At the r²SCAN+U level, ludwigite-type Cu₂FeO₂(BO₃) shows a stabilization energy of the most stable spin configuration found, collinear or not, relative to the trial's own configuration of 0.0 meV per magnetic atom, an energy gain of noncollinear order at fixed geometry of 0.0 meV per magnetic atom, an energy gain of noncollinear order over the lowest collinear state of 0.0 meV per magnetic atom, a noncoplanar energy gain ΔE vs. the lowest collinear or coplanar spin arrangement of 0.0 meV per magnetic atom, a stabilisation of the most favourable collinear or non-collinear magnetic structure with respect to FM of 51 meV per magnetic atom and a net magnetization after relaxing the spin orientations of 0.00 T.